Calculated properties

1. ferroelectric Pca2_1 ZrO2(001) film sandwiched between C-terminated TaC(111) electrodes under short-circuit conditions, single-domain slab with 8 cation planes, rock-salt-structured TaC strained to match it, abrupt contacts, P = 0 for cubic fluorite: RPBE on r2SCAN+rVV10 geometries (remark: not checked against measurements; an electrode reconstructed) out-of-plane internal field E_int in the film (positive if parallel to the polarization) 0.2 MV/cm
2. reaction Ni(dmap)2* + H* → Ni(dmap)* + Hdmap* on Ni(111), Hdmap: 1-dimethylamino-2-propanol, dmap: 1-dimethylamino-2-propoxide: RPBE//rev-vdW-DF2 (remark: the saddle is only one stage's, and another may be higher; DFT didn't follow the whole path) ETS − EIS, with the reactants adsorbed separately as the initial state 1.03 eV
3. the gas-phase dissociation SiHEt → SiH + C2H5: ωB97M-V//ωB97X-D3(BJ) (remark: not checked against measurements) bond strength (BDE, 0 K) 3.00 eV
4. the reaction AlHCl2* → AlHCl* + Cl* on Cu(111): rev-vdW-DF2 (remark: this method missed its lab check) reaction barrier measured from the adsorbed reactant 0.34 eV, transition-state energy referenced to the vapor-phase reactant -1.09 eV
5. MoOCl4 on NH-precovered Mo(110) (5.3 NH/nm²), lateral cell area: 1.12 nm²: RPBE//rev-vdW-DF2 (remark: the same calculation in rev-vdW-DF2 missed its lab check on clean surfaces; the layer rearranges into a higher form than its reference, and a lower one may exist; a pose with a barely broken bond is lower; an adsorbed state may be short-lived; it may split as it lands) surface binding energy of the adsorbate, Eb (negative if bound) -3.25 eV, adsorption energy penalty vs. the clean surface (positive = weaker binding) 0.63 eV
6. non-crystalline In–Ga–Zn oxide with [In]:[Ga]:[Zn] = 1:3:6, Zn atom (bonded to 4 O; to 5 O without the defect; 3.75 Å from the defect) at interstitial H (charge -1; as H on metal; nearest metals Zn at 1.7 Å, In at 1.9 Å, Zn at 2.8 Å, Zn at 2.9 Å and Zn at 3.2 Å): r²SCAN (remark: not checked against measurements; a learned potential made the glass; usually not the lowest form at this charge; without the cell's charged background, about 0.2 eV higher per unit of positive charge; with the core hole its sign may differ) initial-state ΔBE(Zn 1s) vs. the Zn mean in the defect-free film -0.16 eV, initial-state Zn 1s core-level shift (CLS) from the same atom's binding energy in the pristine structure -0.06 eV
7. surface species SiClN(C(CH3)(NCH3))(CH3) on Si-terminated NiSi2(111): rev-vdW-DF2 (remark: this method missed its lab check) formation energy referenced to gas-phase CH4, NH3, SiH4, HCl and H2 2.01 eV
8. adsorbed layer of AlCl on Al-terminated RuAl(100), lateral cell area: 1.07 nm²: rev-vdW-DF2 (remark: not checked against measurements; at best metastable in rev-vdW-DF2) ΔE_ads per adsorbate (mean, 11.2 nm^-2, negative = exothermic) -1.48 eV